Calculated properties

amorphous HfO₂ with a surface F density of 6.7 nm⁻², reaction [C4H9S]* + MoO2Cl2 → Cl* + [C4H9S]MoO2Cl at a full inhibitor layer of butanethiol (bound by BuSH + F* → C4H9S* + HF; 4.2 per nm²), less one molecule per cell,, 1.19 nm² slab cell, gas phase at 10 Pa | transition-state theory on ωB97M-V//r2SCAN+rVV10 (remark: not checked against measurements; from a constrained structure, not a true saddle; one patch of a glass that a learned potential made; other bonds change too; the slab has a lower form; the true top may be higher; with estimated vibrations) | log10(r_net / s⁻¹) per site at 250 °C, competing reactions neglected: 1.1 | log10(r_net / s⁻¹) per site at 400 °C, competing reactions neglected: 0.8 | log10(r_net / s⁻¹) per site at 550 °C, competing reactions neglected: 0.5